Computed values

Task: estimate the r2SCAN meta-GGA result for lithium hexafluorogermanate (space group P321).
Answer: D_calc 3.60 g/cm^3, decomposition energy ΔEd (compound minus competing phases) -68 meV per atom and E_coh per atom 4.33 eV per atom

Q: What does r2SCAN meta-GGA give for FeCu2O4 (space group I4_1/amd)?
A: The net magnetization is 0.3 μB/atom.

Task: estimate the r2SCAN meta-GGA result for ScPtAs (space group F-43m).
Answer: net magnetization 0.0 μB/atom

Task: estimate the r2SCAN+rVV10 result for SnTl2MnPo4 (space group I-42m).
Answer: maximum local moment m_max 4.44 μ_B, μ0M 0.00 T and energy gain of the FM state over the most stable alternative spin configuration -19 meV per magnetic atom

Task: estimate the r2SCAN meta-GGA result for Ga2Mn6ScGe4 (space group P6/mmm).
Answer: volume 14 Å3/atom

Task: estimate the DFT (PBE) result for Ti5Ge2C3 (space group R-3m).
Answer: D_calc 5.45 g/cm^3, decomposition energy ΔEd (compound minus competing phases) -2 meV per atom, E_coh per atom 6.59 eV per atom and density of states at the Fermi level 0.30 per eV per atom

Task: estimate the r2SCAN meta-GGA result for Be3CrSc2 (space group P6_3/mmc).
Answer: calculated energy band gap 0.0 eV

Task: estimate the r2SCAN+D4 result for Hg3Ag2I8 (space group P-42m).
Answer: net magnetization 0.0 μB/atom

Task: estimate the r2SCAN+U result for FeLaSr3LiO8 (space group Amm2).
Answer: D_calc 5.37 g/cm^3, decomposition energy ΔEd (compound minus competing phases) 31 meV per atom and density of states at the Fermi level 0.14 per eV per atom

Task: estimate the r2SCAN+U result for Mn2OF3 (space group Imma).
Answer: volume 12 Å3/atom

Task: estimate the HSE06 hybrid DFT result for Rb3ScF6 (space group R-3).
Answer: calculated energy band gap 8.5 eV

Task: estimate the a test of r2SCAN's magnetic order (no splitting calculated) result for distorted infinite-layer FeCaO2.
Answer: average altermagnetic splitting ⟨ΔE⟩ from HSE06 0.000 eV